{"compound": "PdV8", "space_group": "I4/mmm", "system": "at p = 3 GPa", "method": "PBEsol", "remark": "without LO-TO splitting", "maximum zone-center phonon frequency (no LO-TO splitting) [cm-1]": 339}
{"compound": "InZn3Zr4", "space_group": "P4/mmm", "method": "PBEsol", "heat of formation [eV/atom]": -0.3}
{"compound": "ScTiAg8", "space_group": "P4/m", "method": "WC", "heat of formation [eV/atom]": -0.1}
{"compound": "YCdRbBr5Cl", "space_group": "P1", "system": "ε_[001] = -1%, uniaxial", "method": "DD-PBE0", "theoretical lowest direct bandgap [eV]": 6.141}
{"compound": "NbZrSb", "space_group": "I4/mmm", "method": "PBEsol", "volume [Å³/atom]": 21}
{"compound": "ottemannite ditin trisulfide", "space_group": "Pnma", "system": "(001) plane strained biaxially by -1.5%", "method": "HSE06", "theoretical lowest direct bandgap [eV]": 1.403}
{"compound": "CaSrBa2O4", "space_group": "P2/m", "system": "sheared by +1.8% between the [100] and [010] axes", "method": "WC", "theoretical band-gap energy [eV]": 2.3}
{"compound": "LiK2CsCl4", "space_group": "Cmmm", "method": "r²SCAN+D3(BJ)", "heat of formation [eV/atom]": -2.2}
{"compound": "Ga4AsSb3", "space_group": "Pmm2", "method": "r2SCAN", "volume [Å³/atom]": 27}
{"compound": "PtNi", "space_group": "R-3m", "system": "(10-10) plane strained biaxially by +0.75%", "method": "EAM (force field)", "total energy per atom referenced to zero strain [meV atom⁻¹]": 1.146, "mean in-plane normal stress in the tension-positive convention [GPa]": 1.921}
{"compound": "LaBaO2Cl", "space_group": "P4mm", "method": "PBEsol", "heat of formation [eV/atom]": -3.1}
{"compound": "Ga2AlP2Sb", "space_group": "I-4m2", "system": "at 3 GPa", "method": "r2SCAN", "lowest optical phonon frequency at Γ (imaginary shown as negative) [cm-1]": 67.91, "orientation-averaged phonon thermal conductivity at room temperature [W/m-K]": 24.83, "lattice thermal conductivity κ⊥ (normal to c) at room temperature [W/m-K]": 28.44, "average lattice thermal conductivity of the isotopically pure crystal at room temperature [W/m-K]": 25.35}
{"compound": "InAsS4", "space_group": "I-4", "method": "r2SCAN", "electron band mass [m₀]": 0.88}
{"compound": "Ca4SiGeO8", "space_group": "F222", "method": "r2SCAN", "heat of formation [eV/atom]": -3.0}
{"compound": "tetradymite-type Bi2Te2Se", "method": "r²SCAN+D3(BJ)-ATM", "volume [Å³/atom]": 33}
{"compound": "Zn4CdS3Te2", "space_group": "Imm2", "method": "PBEsol", "remark": "doubtful", "ε∞ (isotropic average)": 7.600, "zero-frequency electronic refractive index (directional average)": 2.757}
{"compound": "In3KF4", "space_group": "Pm", "method": "MS0", "electron band mass [m₀]": 0.53}
{"compound": "Li3YAs2", "space_group": "P-3m1", "method": "PBEsol", "heat of formation [eV/atom]": -1.0}
{"compound": "ZrHfGe2O8", "space_group": "Cm", "system": "constrained to the HfTiGe2O8 lattice", "method": "PBEsol", "remark": "without LO-TO splitting", "maximum zone-center phonon frequency (no LO-TO splitting) [cm-1]": 830}
{"compound": "InCd2CuSe4", "space_group": "Cm", "system": "(010) plane strained biaxially by +2%", "method": "BEEF-vdW", "volume [Å³/atom]": 29}
{"compound": "MgCd4Te5", "space_group": "Imm2", "method": "GW (G₀W₀@r²SCAN)", "theoretical lowest direct bandgap [eV]": 1.952}
{"compound": "IrLiS2", "space_group": "P-3m1", "method": "rev-vdW-DF2", "volume [Å³/atom]": 16}
{"compound": "bismuth telluride bromide", "space_group": "P21/m", "method": "DD-r²SCANH+SOC", "theoretical lowest direct bandgap [eV]": 1.466, "experiment": "BiTeBr (P3m1): smallest direct gap = 0.5 eV (295 K, absorption edge)"}
{"compound": "Lu2MgGeO6", "space_group": "R3", "system": "(0001) plane strained biaxially by -2.4%", "method": "PBEsol", "total energy per atom referenced to zero strain [meV atom⁻¹]": 15.56, "mean in-plane normal stress in the tension-positive convention [GPa]": -9.544}